DFT results

formula  system  functional  remark  κL reduction at room temperature [%]  1/κ_defective − 1/κ_pristine at room temperature [m K/kW]
β-SiC  titanium incorporated on the carbon sublattice, spin-1/2 defects of charge +1 at 1×10²⁰ cm⁻³, off-site Ti in a vacancy-interstitial-type geometry, free-carrier scattering omitted  HSE06 (partly with r2SCAN force constants) + T-matrix and Boltzmann transport  the same calculation in r2SCAN missed its lab check on dopants that give free carriers; the defect's scattering is probably a little low; leaves out scattering by the defect's spin or reorientation; may not be converged in the phonon mesh; from a small supercell, whose images affect the defect strongly  65  3.4
bixbyite In2O3  bismuth incorporated on the indium sublattice, In(C2) site, q = +2, without phonon-carrier scattering, n_def = 1e20 cm⁻³  HSE06 (partly with r2SCAN force constants) + T-matrix and Boltzmann transport  the same calculation in r2SCAN missed its lab check on dopants that give free carriers; the defect's scattering is probably a little low  8.5  7.3